Computed values

r²SCAN gives La₃Os₂O₁₀ (C2/m) an enthalpy of formation of -2.54 eV/atom.